At the r²SCAN level, a (10-14) slab of PbBaTe2 in R-3m shows a surface energy of 0.24 J m-2. At the r²SCAN level, a (001) slab of ZnAu5 in C2/m shows a surface energy of 0.80 J m-2. According to r²SCAN, the (114) surface of KMnSe2 in I-4m2 has a surface energy of 0.31 J m-2. At the r²SCAN level, a (110) slab of ReCaO4 in Cmcm shows a surface energy of 0.77 J m-2. According to r²SCAN, the (010) surface of HfTa2Ir2CuInSn2 in Imm2 has a surface energy of 1.99 J m-2. At the r²SCAN level, a (110) slab of Ta16Ba13O48 in Fm-3m shows a surface energy of 1.60 J m-2. At the r²SCAN level, a (130) slab of Ga4InSb5 in I-4 shows a surface energy of 0.61 J m-2. According to r²SCAN, a (110) slab of beryllium silicon nitride in Pca2_1 has a surface energy of 2.47 J m-2.